Simulation summary

| Compound | System | Theory | Remark | Reverse barrier height, E<sub>b</sub>,rev, from products at infinite separation on the surface [eV] |
|---|---|---|---|---|
| the reaction N2* → 2 N* on Mo(110) precovered with 10.7 O per nm² | 1.12 nm² cell | r2SCAN+rVV10//rev-vdW-DF2 | the same calculation in rev-vdW-DF2 missed its lab check on clean surfaces' barriers; the layer rearranges into a higher form than its reference, and a lower one may exist; the layer has a lower arrangement that the search missed; the barrier may be far too high, as the path may not begin at the reactant's lowest pose | 3.93 |
| reaction Ru(C6H6)(tmm)* → Ru(CH2C(CH)CH2)(C6H6)* + H* on Ru(0001) precovered with 12.6 O per nm² | 1.59 nm² cell, tmm: trimethylenemethane | r2SCAN+rVV10//rev-vdW-DF2 | the same calculation in rev-vdW-DF2 missed its lab check on clean surfaces' barriers; the barrier may be too low, as DFT didn't follow the whole path | 1.25 |